Computed values

Compound, Space group, Theory, Result
AgCdVO4, No. 62, r2SCAN meta-GGA, energy separation ΔE to the next valence band 0.00 eV
TiW2, No. 139, r2SCAN meta-GGA, reflectivity (450 nm) 54 %; reflectivity (550 nm) 55 %; reflectivity (633 nm) 57 %; reflectivity (650 nm) 58 %
YHfRh2, No. 123, r2SCAN meta-GGA, reflectivity (450 nm) 37 %; reflectivity (550 nm) 40 %; reflectivity (633 nm) 45 %; reflectivity (650 nm) 46 %
YScRuPd, No. 216, r2SCAN meta-GGA, real part of the dielectric function at 633 nm -6.4; imaginary part of the relative permittivity at 633 nm 12
K2Cu2HgBr6, No. 12, r²SCAN+rVV10, NN Cu–Br separation 2.33 Å; NN Hg–Br separation 2.78 Å; NN K–Br separation 3.23 Å
Sr2Rh2Zn, No. 71, r2SCAN meta-GGA, ρλ figure of merit along the worst transport axis 30.7 ×10⁻¹⁶ Ω m²
La3Pd4Si4, No. 71, r2SCAN meta-GGA, volume-normalised absorption cross-section of a small spherical particle in water over 400–700 nm 21 μm²/μm³; volume-normalised absorption cross-section of a small spherical particle in water over 700–1350 nm 8.0 μm²/μm³
Ba3CaTe2O9, No. 164, r2SCAN meta-GGA, imaginary part of the interband dielectric function at 3 eV 0.35; imaginary part of the interband dielectric function at 5 eV 1.9
YbF2, No. 136, r2SCAN meta-GGA, magnetic moment per atom 0.02 μ_B/atom
La4RuZn2, No. 12, r2SCAN meta-GGA, imaginary part of the interband dielectric function at 0.5 eV 85; imaginary part of the interband dielectric function at 0.75 eV 59; imaginary part of the interband dielectric function at 1 eV 44; imaginary part of the interband dielectric function at 1.25 eV 32; imaginary part of the interband dielectric function at 1.5 eV 26; imaginary part of the interband dielectric function at 2 eV 18
Mg4RhIrGe2, No. 187, r2SCAN meta-GGA, "mean ε2 over 800–2500 nm (interband only, no Drude term) 14"
ZnUO4, Cmmm, r²SCAN shifted to the HSE06 gap+SOC, a-axis refractive index at 589 nm 2.29; refractive index along the b axis at 589 nm 2.07; refractive index along the c axis at 589 nm 2.34